First-principles data

Task: estimate the r2SCAN result for rhombohedral C1 Se1 Y2 in R3m, rhombohedral (600 K).
Answer: wavenumber below which vibrational modes carry 50% of the heat current 95 cm⁻¹ and wavenumber below which vibrational modes carry 90% of the heat current 167 cm⁻¹